Simulation summary

| Formula | Space group | Method | Result |
|---|---|---|---|
| Zr6PtAs2 | No. 189 | r2SCAN meta-GGA | Drude plasma frequency 3.23 eV; rms band velocity at the Fermi level 3.59 ×10⁵ m/s; ρλ 17.4 ×10⁻¹⁶ Ω m²; minimum plasma energy ħω_p 2.25 eV; plasma frequency along the direction where it is highest 4.59 eV; resistivity–mean free path product along the best axis 8.72 ×10⁻¹⁶ Ω m² |
| SrScSn | P4/nmm | r2SCAN meta-GGA | Drude plasma frequency 0.72 eV; rms band velocity at the Fermi level 2.22 ×10⁵ m/s; ρλ 224 ×10⁻¹⁶ Ω m²; minimum plasma energy ħω_p 0.46 eV; plasma frequency along the direction where it is highest 0.82 eV; resistivity–mean free path product along the best axis 181 ×10⁻¹⁶ Ω m² |
| Ca3Ag4Au4 | No. 71 | r2SCAN meta-GGA | Drude plasma frequency 4.16 eV; rms band velocity at the Fermi level 6.79 ×10⁵ m/s; ρλ 20.4 ×10⁻¹⁶ Ω m²; minimum plasma energy ħω_p 3.73 eV; plasma frequency along the direction where it is highest 4.74 eV; resistivity–mean free path product along the best axis 16.8 ×10⁻¹⁶ Ω m² |
| ScTiRhIr | No. 216 | r2SCAN meta-GGA | Drude plasma frequency 4.60 eV; rms band velocity at the Fermi level 4.11 ×10⁵ m/s; ρλ 9.91 ×10⁻¹⁶ Ω m² |
| Au6Ga2Sn | C2/m | r2SCAN meta-GGA | Drude plasma frequency 6.74 eV; rms band velocity at the Fermi level 10.4 ×10⁵ m/s; ρλ 11.7 ×10⁻¹⁶ Ω m²; minimum plasma energy ħω_p 5.31 eV; plasma frequency along the direction where it is highest 7.61 eV; resistivity–mean free path product along the best axis 9.58 ×10⁻¹⁶ Ω m² |
| Ca2ZnBi2 | No. 72 | r²SCAN+rVV10 | Drude plasma frequency 0.95 eV; rms band velocity at the Fermi level 3.93 ×10⁵ m/s; ρλ 218 ×10⁻¹⁶ Ω m²; minimum plasma energy ħω_p 0.91 eV; plasma frequency along the direction where it is highest 1.02 eV; resistivity–mean free path product along the best axis 194 ×10⁻¹⁶ Ω m² |
| Hf2Ta2Rh | No. 139 | r2SCAN meta-GGA | Drude plasma frequency 4.71 eV; rms band velocity at the Fermi level 4.02 ×10⁵ m/s; ρλ 9.55 ×10⁻¹⁶ Ω m²; minimum plasma energy ħω_p 2.83 eV; plasma frequency along the direction where it is highest 5.40 eV; resistivity–mean free path product along the best axis 7.35 ×10⁻¹⁶ Ω m² |
| NbVCP | No. 186 | r2SCAN meta-GGA | Drude plasma frequency 4.29 eV; rms band velocity at the Fermi level 4.69 ×10⁵ m/s; ρλ 13.0 ×10⁻¹⁶ Ω m²; minimum plasma energy ħω_p 4.14 eV; plasma frequency along the direction where it is highest 4.57 eV; resistivity–mean free path product along the best axis 12.2 ×10⁻¹⁶ Ω m² |
| Mn | No. 12 | r2SCAN meta-GGA | Drude plasma frequency 4.50 eV; rms band velocity at the Fermi level 4.17 ×10⁵ m/s; ρλ 10.9 ×10⁻¹⁶ Ω m²; minimum plasma energy ħω_p 2.10 eV; plasma frequency along the direction where it is highest 5.51 eV; resistivity–mean free path product along the best axis 7.96 ×10⁻¹⁶ Ω m² |
| Cu5Si2Te7 | No. 5 | r²SCAN+rVV10 | Drude plasma frequency 2.25 eV; rms band velocity at the Fermi level 3.97 ×10⁵ m/s; ρλ 41.8 ×10⁻¹⁶ Ω m²; minimum plasma energy ħω_p 1.90 eV; plasma frequency along the direction where it is highest 2.43 eV; resistivity–mean free path product along the best axis 36.1 ×10⁻¹⁶ Ω m² |
| D019 LaAl3 | - | r2SCAN meta-GGA | Drude plasma frequency 3.47 eV; rms band velocity at the Fermi level 5.34 ×10⁵ m/s; ρλ 23.7 ×10⁻¹⁶ Ω m²; minimum plasma energy ħω_p 2.70 eV; plasma frequency along the direction where it is highest 4.64 eV; resistivity–mean free path product along the best axis 13.5 ×10⁻¹⁶ Ω m² |
| AgPSe3 | No. 14 | r²SCAN+rVV10 | Drude plasma frequency 1.10 eV; rms band velocity at the Fermi level 2.63 ×10⁵ m/s; ρλ 116 ×10⁻¹⁶ Ω m²; minimum plasma energy ħω_p 0.47 eV; plasma frequency along the direction where it is highest 1.44 eV; resistivity–mean free path product along the best axis 72.0 ×10⁻¹⁶ Ω m² |